DFT results

Q: What does r2SCAN+rVV10 give for LaOSe (Cmce)?
A: The bulk modulus is 91 GPa.

Q: What does r²SCAN give for CaSeO3 (P2_1/c)?
A: The bulk modulus is 62 GPa.

Task: estimate the r2SCAN+rVV10 result for ordered SnTe0.25S0.75 (Pm).
Answer: bulk modulus 31 GPa

Task: estimate the r2SCAN+rVV10 result for ordered Sn0.5Ge0.5Se (Pmc2_1).
Answer: bulk modulus 30 GPa

Task: estimate the r²SCAN result for Co7Ni6 (R-3m).
Answer: bulk modulus 203 GPa

Q: What does r²SCAN give for Sc4Pd2In5 (P2/m)?
A: The bulk modulus is 79 GPa.

Task: estimate the r2SCAN+U result for CaMn2SnO6 (R3).
Answer: bulk modulus 148 GPa

Q: What does r²SCAN give for VW (Cmmm)?
A: The bulk modulus is 256 GPa.

Task: estimate the r²SCAN result for Ga2CS (I-42d).
Answer: bulk modulus 115 GPa

Q: What does r²SCAN give for MgV4W5 (P4/mmm)?
A: The bulk modulus is 195 GPa.

Task: estimate the r²SCAN result for Bi6O8S (R-3).
Answer: bulk modulus 18 GPa

Experiment gives SnTe (Fm-3m) a bulk modulus of 42 GPa (NaCl type, mean cation polyhedral modulus, equals crystal's by symmetry).
Q: What does r2SCAN+rVV10 give for rock-salt SnTe (Fm-3m)?
A: The bulk modulus is 47 GPa.